[RPBE//rev-vdW-DF2] dissociation of SiHI* into SiH* and I* on the Si-terminated HfSi(210) surface (lattice parameters b < c < a): energy barrier for the surface reaction from the adsorbed initial state = 0.13 eV
[optB88-vdW//rev-vdW-DF2] Br transfer from adsorbed SiH2Br2 to the Mo/Si-terminated tetragonal MoSi2(110) surface to give SiH2Br* and Br* (remark: the same calculation in rev-vdW-DF2 missed its lab check; it probably has a faster way to split; the saddle is mainly another motion than the bond's breaking): energy barrier for the surface reaction from the adsorbed initial state = 0.20 eV, energy of the activated complex relative to the reactant in the gas phase = -1.84 eV
[rev-vdW-DF2] reaction ScCp2Cl* → ScCp2* + Cl* on Al/Sc-terminated Al3Sc(111) precovered with 15.3 Al per nm², simulation cell of 2.03 nm² in the surface plane (remark: this method missed its lab check on clean surfaces' barriers; the surface itself rearranges; the layer rearranges into a higher form than its reference, and a lower one may exist; only an estimate, as no saddle converged): energy barrier for the surface reaction from the adsorbed initial state = 0.74 eV, energy of the activated complex relative to the reactant in the gas phase = -0.95 eV
[RPBE//rev-vdW-DF2] reaction Ir(CH2CHCHCH2)(Cp)* → Ir(Cp)* + CH2CHCHCH2* on Ir(100) (remark: the path may rise further; only an estimate, as no saddle converged; the reactant is unbound in this method, so this means little): energy barrier for the surface reaction from the adsorbed initial state = 1.79 eV
[optB88-vdW//rev-vdW-DF2] reaction SiH2Cl2* → SiH2Cl* + Cl* on Si-terminated PtSi(011) (axes b < a < c) precovered with 3.8 CH2CHCH2 per nm², simulation cell of 1.58 nm² in the surface plane (remark: the same calculation in rev-vdW-DF2 missed its lab check on clean surfaces' barriers; the barrier may be too high, as the path starts above the reactants' lowest state; the layer rearranges into a higher form than its reference, and a lower one may exist): energy barrier for the surface reaction from the adsorbed initial state = 1.10 eV, reverse activation barrier from the separately adsorbed products = 1.95 eV, energy of the activated complex relative to the reactant in the gas phase = 0.52 eV, transition-state destabilization relative to the clean surface, both energies referenced to the gas (positive = less stable) = 0.46 eV
[r2SCAN+rVV10//rev-vdW-DF2] the reaction H2O2* → 2 OH* on Rh(111) precovered with 3.0 CH2CHCH2 per nm², 1.01 nm² cell (remark: the same calculation in rev-vdW-DF2 missed its lab check on clean surfaces' barriers; the slab's lower magnetic state isn't used): energy barrier for the surface reaction from the adsorbed initial state = 0.10 eV, reverse activation barrier from the separately adsorbed products = 3.17 eV
[optB88-vdW//rev-vdW-DF2] reaction CoCp(CO)2* → Co(CO)2* + (Cp)* on Si-terminated CoSi2(111) precovered with 16.1 Si per nm², simulation cell of 1.49 nm² in the surface plane (remark: the same calculation in rev-vdW-DF2 missed its lab check on clean surfaces' barriers; DFT didn't follow the whole path): energy barrier for the surface reaction from the adsorbed initial state = 0.36 eV, energy of the activated complex relative to the reactant in the gas phase = -0.60 eV
[optB88-vdW//rev-vdW-DF2] decomposition of Ni(CH2CHCH2)2* to Ni(CH2CHCH2)(CH2CHCH)* + H* over silicon-terminated NiSi2(111) with preadsorbed iodine (5.2 atoms/nm²), simulation cell of 1.15 nm² in the surface plane (remark: the same calculation in rev-vdW-DF2 missed its lab check on clean surfaces' barriers): energy barrier for the surface reaction from the adsorbed initial state = 1.01 eV, energy of the activated complex relative to the reactant in the gas phase = -0.81 eV, transition-state destabilization relative to the clean surface, both energies referenced to the gas (positive = less stable) = 0.80 eV
[r2SCAN+rVV10//rev-vdW-DF2] reaction RuCl2(CO)3* → RuCl2(CO)2* + CO* on Ru/Si-terminated CsCl-type RuSi(110) precovered with 6.2 CH3 per nm², simulation cell of 0.97 nm² in the surface plane (remark: the same calculation in rev-vdW-DF2 missed its lab check on clean surfaces' barriers; the surface itself rearranges; the layer rearranges into a higher form than its reference, and a lower one may exist; an adsorbed state may be short-lived): energy barrier for the surface reaction from the adsorbed initial state = 0.30 eV
[optB88-vdW//rev-vdW-DF2] reaction Pt(CH3)3(Cp)* → Pt(CH3)3* + (Cp)* on Pt(111) (remark: the same calculation in rev-vdW-DF2 missed its lab check; only an estimate, as no saddle converged): energy barrier for the surface reaction from the adsorbed initial state = 0.60 eV, energy of the activated complex relative to the reactant in the gas phase = -0.68 eV
[rev-vdW-DF2] the reaction HCOOH* → COOH* + H* on Mo(110) precovered with 5.3 I per nm², 1.12 nm² cell (remark: this method missed its lab check on clean surfaces' barriers; the barrier may be too high, as the path starts above the reactants' lowest state; the layer rearranges into a higher form than its reference, and a lower one may exist): energy barrier for the surface reaction from the adsorbed initial state = 0.35 eV, reverse activation barrier from the separately adsorbed products = 0.91 eV, transition-state destabilization relative to the clean surface, both energies referenced to the gas (positive = less stable) = 0.78 eV
[rev-vdW-DF2] reaction CH3C(CH2)CH2* → tmm* + H* on Al-terminated Ni2Al3(10-11), tmm: trimethylenemethane (remark: this method missed its lab check): energy barrier for the surface reaction from the adsorbed initial state = 0.91 eV
[rev-vdW-DF2] reaction Ru(acac)2(CO)2* → Ru(acac)2(CO)* + CO* on Ru(0001) precovered with 5.7 CO per nm², 1.59 nm² cell, acac: acetylacetonate (remark: this method missed its lab check on clean surfaces' barriers): energy barrier for the surface reaction from the adsorbed initial state = 0.34 eV
[r2SCAN+rVV10//rev-vdW-DF2] reaction Al(CH3CH(CH2)CH3)3* → Al(CH3CH(CH2)CH3)2* + CH3CH(CH2)CH3* on Al/Ni-terminated NiAl(110) precovered with 1.2 acac per nm², 1.64 nm² cell, acac: acetylacetonate (remark: the same calculation in rev-vdW-DF2 missed its lab check on clean surfaces' barriers; the saddle has no imaginary mode on a rigid slab): energy barrier for the surface reaction from the adsorbed initial state = 0.23 eV, energy of the activated complex relative to the reactant in the gas phase = -1.26 eV
[RPBE//rev-vdW-DF2] the reaction cyclo[CCCHCHCH]* → cyclo[CCCCHCH]* + H* on Si/Ti-terminated Ti5Si3(0001) (remark: the program warned about an electronic state): energy barrier for the surface reaction from the adsorbed initial state = 1.44 eV
[RPBE//rev-vdW-DF2] CH3C(N)NC* → CH2C(N)NC* + H* on Al/Ru-terminated RuAl(110): energy barrier for the surface reaction from the adsorbed initial state = 1.19 eV